Calculated properties

With DFT (r2SCAN), we obtain for ordered KTa0.75Nb0.25O3 (Amm2) a mean atomic volume of 12.8 Å³/atom. With SCAN, we obtain for LuPaO4 (C2/m) a net magnetization of 0.00 μB/atom. Calculations on a (100) slab of CdBe3Se4 (Pna2_1) with r2SCAN+rVV10 yield a surface energy γ of 0.56 J m⁻². With DFT (LDA), we obtain for a (210) slab of Mg3Cu2 (P4_132) a surface energy γ of 1.08 J m⁻². With DFT-PBEsol, we obtain for NbInAl2 (I4/mmm) a modulus of rigidity of 85 GPa and a Young's modulus E of 207 GPa. Calculations on UO2(SO4) (C2/m) with r2SCAN+rVV10 yield an exfoliation energy of 14.5 meV Å⁻² and an exfoliation energy per unit area without the van der Waals term of 2.2 meV Å⁻². With DFT (r2SCAN), we obtain for Cs2Mg2Mo3O12 (P2_13) a volumetric mass density of 4.10 g/cm^3, an energy above the convex hull of competing phases of -30 meV atom⁻¹ and an atomization energy per atom of 5.38 eV atom⁻¹. Calculations on LaPd3Se4 (Pm-3n) with DFT (r2SCAN) yield a net magnetization of 0.00 μB/atom. With DFT (r2SCAN), we obtain for Ba2NdReO6 (C2/m) (remark: 4f moments left out) a maximum local magnetic moment of 0.84 μ_B, a saturation magnetic polarisation Js of 0.00 T and an E(lowest non-FM order) − E(FM) of -20 meV per magnetic atom. Calculations on Co2MnGe (Fm-3m) with DFT (r2SCAN) yield a bulk modulus of 212 GPa. With DFT (r2SCAN), we obtain for Li2UMo2O10 (P-1) a modulus of rigidity of 16 GPa and a Young's modulus E of 39 GPa. Calculations on LaYB2O6 (P-1) with DFT (r2SCAN) yield a net magnetization of 0.00 μB/atom. With NEVPT2, we obtain for CdSiP2 chalcopyrite a Co(II) ⁴T1(F) d–d band energy of 0.92 eV and a Co²⁺ ⁴A_2 → ⁴T_1(P) transition energy of 2.40 eV. Calculations on AgTa4S8 (P3m1) with DFT (r2SCAN) yield an enthalpy of formation of -1.03 eV atom⁻¹. With r2SCAN+rVV10, we obtain for a (11-22) slab of Rb4Sc3Sb3Se8 (P-3m1) (remark: perhaps lowered by a distortion) a surface energy γ of 0.48 J m⁻². With r2SCAN+rVV10, we obtain for Nb4P2S21 (C2) a bulk modulus of 20 GPa. With derived from a search for surface states (r2SCAN), we obtain for BeSi4O9 (C2) a semi-local surface gap normalised to the bulk value, Eg,surf/Eg,bulk of 93 %. With DFT (r2SCAN), we obtain for Ir (Pm-3n) a volumetric mass density of 21.59 g/cm^3, an energy above the convex hull of competing phases of 553 meV atom⁻¹, an atomization energy per atom of 6.57 eV atom⁻¹ and a DOS(EF) of 1.40 per eV per atom. Experimentally, Ir (Fm-3m) has a cohesive energy of 165 kcal/mol (heat of atomization). Experimentally, Ir (fcc, Fm-3m) has a density of 22.65 g/cm³ (0 K). With r2SCAN+rVV10, we obtain for a neutral sulfur monovacancy (VS) in Ca12Mg6Sb4As2S9 (C2/m) a vacancy-induced change in total magnetic moment of 0.00 μ_B. With r2SCAN+rVV10, we obtain for SnH6C2P2O6 (P31c) a net magnetization of 0.00 μB/atom. With DFT (r2SCAN), we obtain for a (010) slab of AlIrTa2O8 (Cmm2) a surface energy γ of 1.22 J m⁻². With r2SCAN+rVV10, we obtain for the (130) surface of InGaSb2 (Pmc21) a surface energy γ of 0.53 J m⁻². Calculations on a (111) slab of Ni3Ga3Ge4 (Im-3m) (spin polarisation off) with DFT (r2SCAN) yield a WF of 4.46 eV. Calculations on HfTi5N6 (C2/m) with DFT (r2SCAN) yield a bulk modulus of 287 GPa.